Simulation summary

HSE06 run on Mo3NbW4 (Cm, #8) finished: V/N = 15.9 Å³ per atom